Simulation summary

Within HSE06, P42/nmc-phase ZrO2 whose cation sites are 12.5% Lu and whose O sites are 3.12% vacant, the vacancies compensating the dopant (stress-free, one quasi-random Zr28Lu4O62 cell) (remark: not checked against measurements) is found to have an average high-frequency dielectric constant ε_∞ of 4.60.

Within CCSD(T)//ωB97X-D3(BJ), the gas-phase ligand exchange InCl3 + Zn(C2H5)2 → In(C2H5)Cl2 + Zn(C2H5)Cl (remark: not checked against measurements) is found to have a molar reaction enthalpy Δ_rH at T = 298 K of -64.9 kJ/mol.

The Ge vacancy in zincblende Ge0.5Si0.5 in F-43m (ordered model, charge +2, no free-carrier scattering, 1e20 defects/cm³) was studied in HSE06 (partly with r2SCAN force constants) + T-matrix and Boltzmann transport (remark: the same calculation in r2SCAN missed its lab check on dopants that give free carriers; from a small supercell, whose images affect the defect strongly; the real, disordered material conducts heat much less well; a lower structure may have been missed; this charge state may not be the stable one; rough, as an atom is too loosely held to be harmonic), where its mean phonon-defect scattering rate τ⁻¹ at a frequency of 0.5 THz equals 0.43 ns⁻¹, its mean phonon-defect scattering rate τ⁻¹ at a frequency of 1 THz equals 16 ns⁻¹, its mean phonon-defect scattering rate τ⁻¹ at a frequency of 1.5 THz equals 650 ns⁻¹, its mean phonon-defect scattering rate τ⁻¹ at a frequency of 2 THz equals 99 ns⁻¹, its mean phonon-defect scattering rate τ⁻¹ at a frequency of 3 THz equals 100 ns⁻¹ and its mean phonon-defect scattering rate τ⁻¹ at a frequency of 4 THz equals 120 ns⁻¹.

Within r2SCAN-D4//PBE0-D3(BJ), the gas-phase reaction Ba(nacnac)2 → Ba(nacnac) + nacnac (nacnac: N,N'-dimethyl-2,4-pentanediiminato) (remark: not checked against measurements) is found to have a bond dissociation enthalpy (BDE) at 298 K of 350.8 kJ/mol.

Within B2GP-PLYP-D3(BJ)//ωB97X-D3(BJ), the gas-phase dissociative ionization e⁻ + SnMe3F → SnMe2F⁺ + CH3 + 2 e⁻ (remark: not checked against measurements) is found to have a thermochemical reaction threshold ΔE(0 K) of 9.95 eV.

Within transition-state theory on optB88-vdW//r2SCAN+rVV10, tetrakis(tert-butoxo)hafnium adsorbed on a full inhibitor layer of trimethoxy(propyl)silane (bound by Si(nPr)(OMe)3 + H* → SiC5H13O2* + CH4O; 2.5 per nm²) on amorphous HfO2 with 6.7 OH per nm² (1.19 nm² cell, gas at 10 Pa) (remark: not checked against measurements; crowded by its periodic images; one patch of a glass that a learned potential made; with estimated vibrations) is found to have a log10 of the equilibrium fractional coverage of the molecular (non-dissociated) precursor state at 250 °C, ignoring its reactions of -5.6.

Within r2SCAN-D4/SMD//B3LYP-D4, the aqueous cleavage of the Si-O bond of Si(OH)3-OAs(OH)2 (a cluster model of arsenic-doped oxide) by HF with H3O⁺ (3 further explicit waters, etchant at 1 mol/L, its parts already together, associative path) (remark: this method missed its lab check; in ωB97M-V/SMD it lies below a neighboring minimum, so is no barrier from that side) is found to have a ΔG(separated reactants → H-transfer TS3) at 25 °C of 26.6 kJ/mol.

Y substituting for Al at the 180° domain wall on (21-30) in wurtzite AlN (an IDB* with a kink every 2½ cells, whose step moves those kinks, at +4% biaxial strain across the polar axis, charge 0, one defect per 83 Å² of wall) was studied in r2SCAN+rVV10 (remark: not checked against measurements), where its activation energy for the domain wall to step through the defect (easier direction) equals 0.486 eV, its energy barrier for the domain wall to step through the defect in the harder direction equals 0.503 eV, its maximum cumulative energy rise as the domain wall passes the defect, easier direction equals 0.852 eV, its maximum cumulative energy rise as the domain wall passes the defect, harder direction equals 0.899 eV and its domain-wall motion barrier without the defect, for the same wall area equals 0.665 eV.

The reaction H(g) + Cl* → HCl(g) (abstraction by a radical) at a surface C atom at a step's edge on otherwise H-covered 4H-SiC(0001) with bilayer steps (a neighbouring C bears H, 2.62 nm² cell) was studied in ωB97M-V//r2SCAN+rVV10 with a CCSD(T) cluster correction (remark: not checked against measurements), where its E_ads before reaction (negative = bound) equals 0.02 eV, its net reaction energy including product desorption, from separated reactants to separated products equals -1.27 eV, its pre-desorption reaction energy, from separated reactants to adsorbed products equals -1.45 eV and its product desorption energy equals 0.18 eV.

*SiCl3F → *SiCl3 + *F on the Ni/Si-terminated NiSi(111) facet was studied in optB88-vdW//rev-vdW-DF2 (remark: the same calculation in rev-vdW-DF2 missed its lab check; the path may rise further; only an estimate, as no saddle converged), where its forward barrier E_a,fwd, referenced to the adsorbed reactant equals 1.07 eV and its saddle-point energy with respect to the gaseous reactant equals 0.57 eV.

Within ωB97M-V/SMD//B3LYP-D4, Si–Cl bond cleavage in Si(OH)3-Cl by HF2⁻ in aqueous solution (3 further explicit waters, etchant at 1 mol/L, an alternative to the lowest path found, direct path with no adduct) (remark: this method missed its lab check) is found to have a maximum Gibbs energy rise from the reactants or any minimum to a later transition state at 25 °C of 32.6 kJ/mol.

Within r2SCAN on HSE06 geometries, a vacant Ti site (Va(Ti)) in anatase titanium dioxide in I4_1/amd (charge -3, spin 1/2, about C2v symmetry, nucleus: O with 3 Ti at 1.94 to 1.99 Å, 2.66 Å from the atom with the most spin, mean of 4 alike) (remark: this charge is never the stable one) is found to have a ¹⁷O quadrupole coupling constant of -1.06 MHz and a Voronoi atomic spin population ρ of 0.053 electrons.

SiH3 adsorbed on bare TiN(100) (coverage 0.86 per nm², intact) was studied in RPBE, where its closest bonding distance of adsorbate Si to surface Ti equals 2.69 Å.

Within rev-vdW-DF2, the reaction IrCp(CO)* → Ir(Cp)* + CO* on Ir(211) (remark: this method puts whole depositions too far uphill) is found to have a reaction energy E_rxn, non-interacting separate adsorbates of -0.41 eV.

Within LDA, Y-substituted AlN in the rocksalt structure (Y cation-site fraction 8.33%) (stress-free, one quasi-random Al44Y4N48 cell) (remark: not checked against measurements) is found to have an a-axis lattice constant of 4.105 Å.

An O atom (neighbours Ga at 1.90 Å (which has 4 O), Zn at 1.96 Å (4 O), Zn at 2.08 Å (3 O), In at 2.23 Å (5 O); 2.67 Å from the defect) at interstitial H (charge -1; as H on metal; nearest metals Zn at 1.6 Å, Zn at 1.7 Å, Ga at 3.0 Å, In at 3.1 Å and Zn at 3.1 Å) in amorphous InGaZnO4 of low density (5.24 g/cm³) was studied in r2SCAN (remark: not checked against measurements; a learned potential made the glass; usually not the lowest form at this charge; includes a lasting rearrangement of the glass; without the cell's charged background, about 0.2 eV higher per unit of positive charge; with the core hole its sign may differ), where its initial-state O 1s core-level shift (CLS) from the mean O binding energy in the defect-free film equals 0.36 eV and its initial-state O 1s core-level shift (CLS) from the same atom's binding energy in the pristine structure equals 0.77 eV.

Within r2SCAN + harmonic transition-state theory, an N dangling bond (backed by two Si and one Ga) near the interface of Si3N4 on the polar faces of GaN (1.4 Å into the amorphous Si3N4 from interface 1, the Ga face, (0001), of GaN against Si3N4, total charge 0, reaction: N• + H2 → N-H + H) (remark: one path at one site in one model; only H's modes are counted; no tunnelling; not checked against measurements) is found to have a H/D KIE for the forward step at 125 °C of 3.5, a H/D KIE for the forward step at 400 °C of 2.5, a deuterium kinetic isotope effect (k_H/k_D) for the backward reaction at 125 °C of 2.5 and a deuterium kinetic isotope effect (k_H/k_D) for the backward reaction at 400 °C of 2.0.

the N_O defect in a-In-Ga-Zn-O with a cation ratio of In:Ga:Zn = 1:2:1 (at an O site originally bonded to Ga at 1.84 Å, Zn at 1.88 Å, Ga at 1.88 Å, Fermi level at the conduction band minimum, against ½N2 and ½O2) was studied in HSE06 (remark: a learned potential made the glass; not checked against measurements, and a related check on crystals missed; a single hole may be bound too weakly; one site in one model; may include the glass's own relaxation), where its E_f (q = 0) equals 4.31 eV.

the intermediate in the aqueous cleavage of the Si-Si bond of Si(OH)3-SiH3 (a cluster model of silicon) by HF with acetic acid (3 further explicit waters, etchant at 1 mol/L, its parts already together, associative path; at this point: adduct) was studied in ωB97M-V/SMD//B3LYP-D4, where its Wiberg index of the scissile Si–Si bond to the leaving group equals 0.88, its IAO charge on the central Si atom equals 1.54 e, its IAO-derived partial atomic charge on the Si being displaced equals 0.28 e and its Wiberg bond index of the newly formed Si–F bond equals 0.38.

An In atom (bonded to 6 O at 2.12 to 2.38 Å) in amorphous In-Ga-Zn-O (In:Ga:Zn = 10:1:1) (defect-free, quenched sample 2) was studied in HSE06 on r2SCAN geometries (remark: such values missed their lab check, which had only other elements; a learned potential made the glass), where its ¹¹⁵In nuclear quadrupole coupling constant (C_Q) equals -140 MHz.

Within CCSD(T)//ωB97X-D3(BJ), AsCl2Br → AsCl2 + Br (gas phase) (remark: not checked against measurements) is found to have a bond dissociation energy at 0 K of 2.53 eV.

Ni(111) with adsorbed CH3C(CH2)N was studied in r2SCAN+rVV10//rev-vdW-DF2 (remark: the same calculation in rev-vdW-DF2 missed its lab check), where its energy of formation from CH4(g), NH3(g) and H2(g) equals 2.73 eV.

Within HSE06-D3(BJ)//r2SCAN+rVV10, the reaction H* + H* → H2(g) (recombinative desorption) at neighbouring atoms of two dimers in one row (Ge-H and Ge-H) on otherwise clean Ge(001)-2×1 with one Sn atom at the other end of the first atom's dimer (2.56 nm² cell) (remark: not checked against measurements) is found to have a reaction energy with products at infinite separation of 1.00 eV, an energy change of reaction up to the adsorbed products of 0.90 eV and a product desorption energy of 0.10 eV.

the reaction ScCl* + H* → Sc* + HCl* on Sc/Si-terminated ScSi(010) (axes c < a < b) was studied in optB88-vdW//rev-vdW-DF2 (remark: the same calculation in rev-vdW-DF2 missed its lab check; the program warned about an electronic state; freeing the products takes more than this barrier; probably too high; only an estimate, as no saddle converged; a reactant or product has no intact minimum), where its E_TS − E_IS, with the reactants adsorbed separately as the initial state equals 3.06 eV.

Within r2SCAN-D4//ωB97X-D3(BJ), the gas-phase ion-pair formation e⁻ + PhEt → C8H9⁺ (SMILES C[CH]c1ccccc1) + H⁻ + e⁻ (parent molecule: ethylbenzene) (remark: not checked against measurements) is found to have a thermochemical reaction threshold ΔE(0 K) of 9.60 eV.

adsorbed C2H2 on bare W(110) (coverage 0.88 per nm², intact) was studied in RPBE, where its closest bonding distance of adsorbate C to surface W equals 2.17 Å.

Within harmonic transition-state theory on r2SCAN+rVV10//rev-vdW-DF2, cleavage of hydrogen from surface-bound SiH2N(CH3)2, with SiHN(CH3)2 and H both staying adsorbed, on tetragonal WSi2(112) terminated by silicon (remark: the same calculation in rev-vdW-DF2 missed its lab check on barriers) is found to have a lg(k_fwd/s⁻¹) at 200 °C of 8.4, a lg(k_fwd/s⁻¹) at 300 °C of 9.2 and a lg(k_fwd/s⁻¹) at 400 °C of 9.8.

Trichloro(cyclopentadienyl)hafnium adsorbed on a full inhibitor layer of (dimethylamino)trimethylsilane (bound by SiMe3(NMe2) → SiC5H14N* + ½ H2; 1.9 per nm²) on clean Ru(0001) (1.57 nm² cell) was studied in r2SCAN+rVV10 (remark: it binds more strongly between the inhibitors), where its nearest-neighbour distance from the molecule's Cl to inhibitor H equals 2.91 Å, its height of the precursor's Hf relative to the undisturbed layer's topmost non-H atom equals 2.4 Å and its net Bader charge of the adsorbed molecule equals -0.01 e.

full-Heusler Ni2HfSn (r2SCAN structure) was studied in HSE06 + Boltzmann transport with a constant mean free path (remark: the same calculation in r2SCAN missed its lab check), where its apparent carrier concentration from the magnitude of the mean Hall coefficient at 295 K equals 1.66 ×10²² cm⁻³ and its 295 K Hall mobility per nm of MFP equals 2.39 cm²/(V s).

Within rev-vdW-DF2//r2SCAN+rVV10, the reaction phenol → OPh* + H* (by O-H scission) on a-Al2O3 with a surface OH coverage of 7.2 per nm² (1.11 nm² cell) (remark: r2SCAN+rVV10 missed its lab check on barriers; a lower path may exist; includes a surface proton's move; one patch of a glass that a learned potential made; the slab has a lower form) is found to have a transition-state energy relative to the adsorbed state of 0.75 eV.

The reaction [C2H3O2]* + Ta(NMe2)5 → NMe2* + [C2H3O2]Ta(NMe2)4 (Ta(NMe2)5 = pentakis(dimethylamido)tantalum) at a full inhibitor layer of acetic acid (bound by AcOH + OH* → C2H3O2* + H2O; 3.4 per nm²), less one molecule per cell, on amorphous SiO2 with 4.1 OH per nm² (1.45 nm² cell) was studied in optB88-vdW//r2SCAN+rVV10 (remark: not checked against measurements; one patch of a glass that a learned potential made; the separated products may be too high; the slab has a lower form), where its net reaction energy with reactants and products at infinite separation equals -0.38 eV.

Within r2SCAN, an O atom (neighbours Ga at 1.80 Å (which has 4 O), Ga at 1.86 Å (4 O), Zn at 2.00 Å (4 O); 2.24 Å from the defect) at an O vacancy (charge +1; the missing O was bonded to 1 Ga and 2 Zn; nearest metals Zn at 1.6 Å, Zn at 2.0 Å, Ga at 2.8 Å, Ga at 3.2 Å and Ga at 3.4 Å) in a-Ga-Zn-O (cation ratio Ga:Zn = 1:1) (remark: a learned potential made the glass; this form is never the stable one in HSE06) is found to have a N_s↑ − N_s↓ in the atom's PAW sphere of 0.006 electrons and a p-orbital spin population in the atom's PAW sphere of 0.035 electrons.